First-principles data

PET-OMat-S (machine-learned potential) run on Zr3RuCd2 (space group P4/mmm), on the lattice of Ti3RuCd2 (remark: without LO-TO splitting) finished: highest optical phonon frequency at Γ = 253 cm^-1
SevenNet-l3i5 (machine-learned potential) run on Ag3AuIn2 (space group Pm, No. 6) finished: K_0 = 69 GPa